First-principles data

alpha-yttrium fluorosulfide, S_F | r2SCAN with HSE06 band edges (remark: further charges may be stable) | (+1/-1) thermodynamic transition level above the valence band edge: 0.97 eV | (+1/-1) thermodynamic transition level below the conduction band edge: 1.31 eV
Ba2EuReO6 in Fm-3m, (100) surface, ending in half a plane of Ba over O | r²SCAN | work function Φ: 1.4 eV
gamma-Au5Zn8(100) surface, outermost layer half a layer of Au, subsurface 2 Zn | r²SCAN | surface formation energy: 1.0 J/m²
InRhCl6 in C2 | r2SCAN+rVV10 | NN Rh–Cl separation: 2.34 Å | NN In–Cl separation: 2.52 Å
Hf2Pd2InBi(110) surface in I-42d, no. 122, outermost layer Hf2Pd2InBi, subsurface Hf2Pd2InBi | r²SCAN | calculated E_gap at the surface: 0.00 eV
ErCoGa5 in P4/mmm, (100) surface, ending in half a plane of Ga over ErCoGa2 | r²SCAN | out-of-plane displacement of outer gallium atoms (positive away from the slab centre): -0.01 Å
ZnCN2 in I-42d, (100) surface, ending in Zn over CN2, from the bulk band edges | r²SCAN | E_vac − E_VBM: 6.2 eV
Ba2MgMoO6 in Fm-3m, Dy on Ba's site | HSE06 (remark: further charges may be stable; 4f levels left out) | (+1/0) thermodynamic transition level above the valence band edge: 2.97 eV | donor ionization energy (+1/0): 0.48 eV
zinc-blende gallium arsenide, As_Ga–Ga_As | r²SCAN | metastable (-1/-2) thermodynamic transition level above the valence band edge: 0.72 eV
Ca2AuZn4Si3 in P-4m2, no. 115, Vac_Ca⁰, Ca-rich | r²SCAN | unrelaxed formation energy E_f: 3.27 eV
D022 VPd3 in I4/mmm, no. 139, Va_V⁰, V-rich | r²SCAN | formation energy E_f: 2.5 eV
K3NbSe4 in Pnma, no. 62, Mo_Nb, at the allowed chemical potentials that minimize its formation energy | r2SCAN+rVV10 with HSE06 band edges | defect formation energy at the valence band maximum (q = +1): -1.36 eV | defect formation energy at the valence band maximum (q = 0): -0.06 eV | defect formation energy at the valence band maximum (q = -1): 2.02 eV